Computed values

Task: estimate the r2SCAN with HSE06 band edges + a polaron self-interaction correction result for a Ge-on-Ti substitution (Ge_Ti) in rhombohedral BaTiO3 (remark: a charge may not be stable).
Answer: ZPL position for electron capture by a center of charge +1 3.36 eV, Franck–Condon shift for electron capture at charge +1 0.96 eV, mean energy of the phonons coupled to electron capture by a center of charge +1 53 meV, lower-bound Huang-Rhys factor for capture of an electron by the defect with charge +1 18.0, classical energy barrier to non-radiative electron capture by the defect in charge state +1 1.51 eV and full width at half maximum of the emission band at 300 K for electron capture at charge +1 0.60 eV

Q: What does r2SCAN with HSE06 band edges give for a Cl-on-N substitution (Cl_N) in Si2ON2 [Cmc2_1]?
A: The ZPL position for electron capture by a center of charge +2 is 3.42 eV, the Franck–Condon shift for electron capture at charge +2 is 2.31 eV, the mean energy of the phonons coupled to electron capture by a center of charge +2 is 31 meV, the lower-bound Huang-Rhys factor for capture of an electron by the defect with charge +2 is 75.2, the classical energy barrier to non-radiative electron capture by the defect in charge state +2 is 0.13 eV and the full width at half maximum of the emission band at 300 K for electron capture at charge +2 is 0.86 eV.